- Pt4AlSi [No. 141]: r2SCAN crystallographic density D_x 14.78 g/cm³, formation energy ΔE_cp relative to the most competing phases -24 meV/atom, energy of cohesion 6.03 eV per atom, density of states at the Fermi energy 0.15 per eV per atom
- Pd3Au4Sn [No. 99]: r2SCAN net magnetic moment μ 0.0 μB/atom